Computed values

[PET-OMat-S (machine-learned potential)] Cr₂MoNb₂N₅ [P1, #1]: lowest zone-center optical phonon frequency (negative if imaginary) = 68.02 cm^-1
[MACE-MPA-0 (machine-learned potential)] BaBiCuS₃ [Cmcm, #63]: lowest zone-center optical phonon frequency (negative if imaginary) = 30.60 cm^-1
[PET-MAD-S 1.6 (machine-learned potential)] Pb₅S₂SeTe₂ [R3̄m, #166]: lowest zone-center optical phonon frequency (negative if imaginary) = 24.70 cm^-1
[PBEsol] Ta₆NbMo₅ [Immm, #71]: lowest zone-center optical phonon frequency (negative if imaginary) = 114.3 cm^-1
[SevenNet-0+D3(BJ) (machine-learned potential)] In₂BiAs [P4̄m2, #115]: lowest zone-center optical phonon frequency (negative if imaginary) = 40.35 cm^-1
[MACE-MPA-0 (machine-learned potential)] Al₆Si₅ [R3̄c, #167]: lowest zone-center optical phonon frequency (negative if imaginary) = 65.35 cm^-1
[PBEsol] Hf₄Ru₅Zn [P4/mmm, #123]: lowest zone-center optical phonon frequency (negative if imaginary) = 50.27 cm^-1
[HSE06] Nb₃TiC₂Ge₂ [P3m1, #156]: lowest zone-center optical phonon frequency (negative if imaginary) = 101.0 cm^-1
[PBEsol] AgPt2CoAl4 [Cmmm]: lowest zone-center optical phonon frequency (negative if imaginary) = 55.05 cm^-1
[vdW-DF3-opt1] RhCoInAl [F-43m]: lowest zone-center optical phonon frequency (negative if imaginary) = 166.2 cm^-1
[PET-OMat-S (machine-learned potential)] HfTaF₆ [Fm3̄m, #225]: lowest zone-center optical phonon frequency (negative if imaginary) = 63.65 cm^-1
[PBEsol] β-trilithium phosphate: lowest zone-center optical phonon frequency (negative if imaginary) = 156.4 cm^-1, orientationally averaged electronic relative permittivity ε_r,∞ = 2.574, directionally averaged long-wavelength refractive index = 1.604 [experiment: refractive index = 1.557 (lithiophosphate, at 589 nm, middle principal value)]
[PBEsol] Zn₂Cd₃SSe₄ [Imm2, #44]: lowest zone-center optical phonon frequency (negative if imaginary) = 35.36 cm^-1
[SevenNet-l3i5+D3(BJ) (machine-learned potential)] H₂InCl₅ [P1, #1]: lowest zone-center optical phonon frequency (negative if imaginary) = 46.80 cm^-1
[r2SCAN+D3(BJ)] thiourea (CH4N2S) [Pnma], at 3 GPa: lowest zone-center optical phonon frequency (negative if imaginary) = 25.65 cm^-1
[MACE-MPA-0 (machine-learned potential)] CsLiOsO4 [I-4]: lowest zone-center optical phonon frequency (negative if imaginary) = 64.64 cm^-1